DFT results

HSE06-D3(BJ)//r2SCAN+rVV10 run on a-SiO2 with a surface fluorine concentration of 4.1 at./nm², etch step (*O)SiF3 + H2O(g) → *OH + SiF3(OH)(g) (H2O breaking the last Si-O back bond; once the site has reacted with 1 HF), reaction site: Si, initial bonds to F: 1.56, 1.57 and 1.57 Å, to O: 1.61 Å, bond broken: 1.61 Å, cell area: 1.45 nm² (remark: one edge is a state of the slab's back; one patch of a glass that a learned potential made; one site of one small amorphous model; the surface is metastable, as it has a lower form) finished: lowest unoccupied energy level of the slab relative to vacuum after the reaction step and removal of any gaseous product = -1.80 eV
ωB97X-D3(BJ) run on transition state of the gas-phase oxygen transfer MoO2(acac)2 + CO → MoO(acac)2 + CO2, singlet path; acac: acetylacetonate (remark: spin-contaminated) finished: magnitude of the imaginary wavenumber = 1079 cm⁻¹, length of the additional Mo-C bond between the two reactants = 3.07 Å, Mayer bond order of the additional Mo–C bond between the two reactants = 0.19, sum of Hirshfeld charges on the atoms of the first reactant = 0.05 e, magnitude of the net spin population on the first reactant's atoms = 0.35
HSE06-D3(BJ)//r2SCAN+rVV10 run on amorphous Si3N4 with surface densities of 4.3 NH2 and 4.3 NH per nm², full inhibitor layer of acetic acid (bound by AcOH + NH2* → C2H3O2* + NH3), 4.3 molecules per nm² in a 1.16 nm² surface cell (remark: r2SCAN+rVV10 missed its lab check on layers' densities and losses; one patch of a glass that a learned potential made; the slab has a lower form) finished: mean ΔE_rxn per molecule = -0.51 eV, re-adsorption reaction energy of the least strongly bound molecule = -0.37 eV
r²SCAN run on amorphous InGaZnO4 of low density (4.75 g/cm³), Zn atom (neighbours O at 1.81, 1.91 and 1.94 Å; nearest metal Zn at 2.97 Å; 2.58 Å from the defect) at interstitial H (charge +1; as a hydroxyl; nearest metals Ga at 2.5 Å, Ga at 2.5 Å, Zn at 2.6 Å, In at 2.9 Å and In at 3.2 Å) (remark: such values missed their lab check; a learned potential made the glass; the structure isn't a minimum in HSE06) finished: ⁶⁷Zn quadrupole coupling constant (C_Q) = 47.6 MHz, EFG asymmetry parameter η = 0.77
r2SCAN + Kubo-Greenwood on PBEsol geometries run on TaC (space group #225), randomly distributed Ti_Ta substitutional defects, concentration 24% on the tantalum sublattice, 12.0 per 100 sites overall, frozen ions, orientationally averaged (remark: not checked against measurements) finished: residual electrical resistivity = 4.1 μΩ·cm, residual resistivity per unit defect concentration = 0.34 μΩ cm per % of sites
B2GP-PLYP-D3(BJ)//ωB97X-D3(BJ) run on the gas-phase dissociative electron attachment e⁻ + ZrCl3(OiPr) → ZrCl2(OiPr) + Cl⁻ (remark: not checked against measurements) finished: thermochemical reaction threshold ΔE(0 K) = 1.55 eV
PBEsol + dilute-defect thermodynamics run on AlPd (space group #198), interstitial palladium, most favourable hollow-site position identified, excluding dumbbell configurations (remark: not checked against measurements) finished: Arrhenius formation energy at 300 °C at exact stoichiometry = 3.49 eV, effective formation energy at 300 °C with 0.2 at.% excess Al = 4.28 eV, effective formation energy at 300 °C with 0.2 at.% excess Pd = 2.69 eV
RPBE run on cubic ZrP (remark: not checked against measurements) finished: EPC constant λ = 0.762, λ_tr = 1.14, ω_log = 15.4 meV
r2SCAN-D4//ωB97X-D3(BJ) run on gas-phase ion-pair formation e⁻ + Al(vinyl) → Al⁺ + C2H3⁻ + e⁻ (remark: not checked against measurements) finished: thermochemical reaction threshold ΔE(0 K) = 8.86 eV
r²SCAN run on a-InGaZnO (In:Ga:Zn = 2:1:1), O atom (bonded to 1 In and 2 Ga at 1.83 to 2.23 Å), defect-free quenched configuration #3 (remark: such values missed their lab check; a learned potential made the glass) finished: oxygen-17 quadrupolar coupling C_Q = 5.69 MHz, EFG asymmetry parameter η = 0.33
HSE06 on r2SCAN+rVV10 geometries run on polar o-phase (Pca21) ZrO2 (001) film with 6 layers of metal ions and vacuum on both sides, polar axis ∥ c, biaxial strain ε = -3%, uncapped, P+ and P− faces as in the as-cut film (remark: not checked against measurements) finished: bulk energy change from the unstrained monoclinic (P21/c) phase to the parent crystal at the slab's strain = 147.8 meV per cation
r2SCAN with semicore states run on a-GaZnO (Ga:Zn = 1:5), O atom (bonded to 1 Ga and 2 Zn at 1.90 to 1.96 Å), defect-free quenched configuration #2 (remark: such values missed their lab check; a learned potential made the glass) finished: oxygen-17 quadrupolar coupling C_Q = 5.78 MHz
RPBE on rescaled r2SCAN geometries run on CoSi2 (space group #225), unsupported 0.51-nm-thick nanosheet with (111) faces, made, atomic layers: 5, termination: Si on both faces, as-cut spacing to next Si layer: 1.53 Å, temperature: 300 K, transport direction: [1-21] (remark: not checked against measurements) finished: ballistic conductance per unit width for a Fermi level shift of -0.2 eV = 6.17 G₀/nm, ballistic conductance per unit width for a Fermi level shift of -0.1 eV = 5.89 G₀/nm, ballistic conductance per unit width for a Fermi level shift of +0.1 eV = 5.59 G₀/nm, ballistic conductance per unit width for a Fermi level shift of +0.2 eV = 5.53 G₀/nm
r²SCAN run on Σ3 (111)[1-10] symmetric tilt grain boundary in bcc W (remark: not checked against measurements) finished: ideal work of separation = 5.09 J m-2
r2SCAN+rVV10//rev-vdW-DF2 run on dissociation of adsorbed Rh(CH3CH(CH2)CH3) into adsorbed Rh and adsorbed CH3CH(CH2)CH3 on Al/Rh-terminated RhAl(110) (remark: this method puts whole depositions too far uphill) finished: ΔE of reaction with adsorbates at infinite separation = 0.51 eV
harmonic transition-state theory on rev-vdW-DF2 run on decomposition AlBrI3* → AlI3* + Br* over Al-terminated γ-TiAl(110) (remark: this method missed its lab check on barriers; a reactant or product has no intact minimum) finished: log10 of the rate constant of the forward reaction in s⁻¹ at 200 °C = 6.8, log10 of the rate constant of the forward reaction in s⁻¹ at 300 °C = 7.7, log10 of the rate constant of the forward reaction in s⁻¹ at 400 °C = 8.4
HSE06 + one-dimensional multiphonon theory run on monoclinic HfO2 (space group P21/c), vacancy of O, on the O site with 4 Hf neighbours at a mean 2.20 Å, net spin 0 μB at charge 0 and 1 μB at charge -1 (remark: from an extrapolated curve; such values missed their lab check badly, and real capture can be far faster) finished: σ_n (direct multiphonon, 300 K, q = 0) = 2.4e-15 cm², σ_n (direct multiphonon, 150 K, q = 0) = 2.9e-15 cm², σ_n (direct multiphonon, 450 K, q = 0) = 2.2e-15 cm², C_n (300 K, direct multiphonon capture, defect charge q = 0 before capture) = 2.3e-08 cm³/s, thermal activation energy of σ_n near 300 K, electron capture at q = 0 = -0.01 eV
r²SCAN run on GaP (space group #216), 30° partial dislocation of Shockley type, Burgers vector 1/6⟨112⟩, line along ⟨110⟩, glide plane (111), core structure: glide set, with its core atoms paired along the line, dipole array with cores 19 Å apart (remark: not checked against measurements) finished: shortest Ga-P bond length at the Ga core = 2.32 Å, maximum Ga–P bond length at the Ga core = 2.46 Å, Ga–Ga bond distance in the Ga core = 2.48 Å
r2SCAN+rVV10 run on HfOF2 in the amorphous phase, reaction Hf* + 4 F* → Hf vacancy + HfF4(g) at a top Hf atom (originally bonded to 6 F), 1.39 nm² supercell (remark: not checked against measurements; one site of one small amorphous model) finished: E_des(etch product) = 2.95 eV
optB88-vdW//rev-vdW-DF2 run on Ru(PF3)4 on Al-terminated RuAl(100) (remark: the same calculation in rev-vdW-DF2 missed its lab check; some starts fell apart, so it may be short-lived) finished: formation energy (reference phases: Ru(s), HF(g), PH3(g), H2(g)) = -10.43 eV
rev-vdW-DF2 run on CH3NH2_ads on ruthenium (10-15) finished: minimum adsorbate–surface N–Ru distance = 2.17 Å, intramolecular C–H bond length of the adsorbed species = 1.10 Å, intramolecular C–N bond length of the adsorbed species = 1.48 Å, intramolecular N–H bond length of the adsorbed species = 1.03 Å
r2SCAN+rVV10//rev-vdW-DF2 run on atomic Cl on the Si-terminated C54-TiSi2(111) surface precovered with 18.4 Si atoms/nm², supercell area of 1.36 nm² (remark: the same calculation in rev-vdW-DF2 missed its lab check on clean surfaces; the surface itself rearranges; the layer rearranges into a lower form than its reference; an adsorbed state may be short-lived; the layer is metastable) finished: adsorption energy, with more negative values meaning stronger binding = -4.10 eV, shift in adsorption energy vs. the clean surface (positive if weaker) = -0.79 eV
r2SCAN + dilute-defect thermodynamics run on Al3Ni5 (space group #65), aluminum-on-nickel antisite defect, Ni(4e) site, setting with a < b (remark: not checked against measurements) finished: effective defect formation energy in the stoichiometric compound at low temperature = 1.37 eV
r2SCAN + Boltzmann transport with a constant mean free path run on Ca3Ag8 (space group Im-3m), r2SCAN structure (remark: this method missed its lab check; the bands' parts of the mean Hall coefficient nearly cancel, so unequal scattering could change even its sign) finished: low-field ordinary Hall constant at 295 K (positive if hole-like) = -3.67 ×10⁻¹⁰ m³/C
B3LYP-D4/C-PCM run on oxidative attack of H2O2 on the Ge–Si bond of the Ge(SiH3)F2–SiH3 cluster model of SiGe in water, stepwise oxidative pathway, 1 M etchant, 3 added explicit waters (remark: this method missed its lab check; ωB97M-V's barriers for Ge and SiGe are far above those from measured etch rates) finished: increase in Gibbs energy at 25 °C across the pair of points setting the barrier in ωB97M-V = 52.7 kJ/mol
r2SCAN+rVV10 run on pristine NiAl (110) facet, surface Ni atom (bonded to 6 Al and 4 Ni, and to C of the adsorbate; 0.1 Å below the adsorbate-free surface's top heavy atom) beside intact adsorbed HCOOH, θ = 1.08 nm⁻² finished: shortest Ni–Al bond length = 2.41 Å, maximum Ni–Al bond length = 2.68 Å, minimum Ni–Ni bond length = 2.76 Å, maximum bond distance r_max(Ni–Ni) = 3.01 Å, Ni–C bond length to the adsorbate = 1.96 Å
rev-vdW-DF2 run on anti-aligned van der Waals bilayer of SnS2 with an AbC bottom layer and a CbA top layer, under 4 GPa of vertical compressive stress, atomic planes lettered upward, capitals mark anions (remark: not checked against measurements; sensitive to the choice of valence shells) finished: stacking energy (enthalpy) referenced to AbC AcB = 299.82 meV per unit cell, spacing of the atomic planes bounding the van der Waals gap = 3.255 Å
LAK on r2SCAN geometries run on amorphous Ga2O3, O atom (bonded to 3 Ga; 3.96 Å from the defect) (the higher in coupling of 2 such) at an O vacancy (charge +2; the missing O was bonded to 3 Ga; nearest metals Ga at 1.7 Å, Ga at 2.0 Å, Ga at 2.0 Å, Ga at 3.0 Å and Ga at 3.5 Å) (remark: such values missed their lab check; a learned potential made the glass; includes a lasting rearrangement of the glass) finished: oxygen-17 quadrupolar coupling C_Q = 7.16 MHz
transition-state theory on optB88-vdW//r2SCAN+rVV10 run on Cu(110) (clean surface), reaction SiMe3(NMe2) → C5H14NSi* + H* (by C-H scission; SiMe3(NMe2) = (dimethylamino)trimethylsilane), 1.08 nm² supercell, gas pressure 10 Pa (remark: r2SCAN+rVV10 missed its lab check on sticking probabilities; assumes that the H is carried off) finished: base-10 logarithm of the per-site net rate in s⁻¹ at 150 °C, assuming no competing reactions = -2.3, base-10 logarithm of the per-site net rate in s⁻¹ at 250 °C, assuming no competing reactions = -2.3, base-10 logarithm of the per-site net rate in s⁻¹ at 350 °C, assuming no competing reactions = -2.2, base-10 logarithm of the per-site net rate in s⁻¹ at 450 °C, assuming no competing reactions = -2.1
PBE0-D3(BJ)//ωB97X-D3(BJ) run on gas-phase dissociation Ru(C4H6)(CO)2 → Ru(CO)2 + 1,3-C4H6, ligand: butadiene (remark: not checked against measurements) finished: 0 K bond dissociation energy = 2.72 eV
DD-PBE0 on HSE06 geometries run on bixbyite In2O3 (space group Ia-3), Zn on In's site next to interstitial H, charge +1, spin 1/2, on the In site with 6 O at a mean 2.19 Å, about C1 symmetry, nucleus: In with 6 O at 2.13 to 2.29 Å, 4.79 Å from the atom with the most spin (remark: the isotropic part lacks core polarization) finished: isotropic hyperfine coupling constant a_iso for ¹¹⁵In = -45.9 MHz, axial hyperfine parameter b for indium-115 (with A∥ = a + 2b) = 1.56 MHz
PBEsol ΔSCF on r2SCAN+rVV10 geometries run on bare TiN(100), surface Ti atom (bonded to H and 5 N; 0.1 Å below the adsorbate-free surface's top heavy atom; one of 4 alike) beside reacted trisilylamine (rearranged), coverage 0.86 per nm² (remark: its lab check passed, but had no case like this; its calibration, in a metal, may not carry over; other products may be lower) finished: Ti 2p3/2 binding energy (referenced to the Fermi level, calibrated to one measured line) = 454.71 eV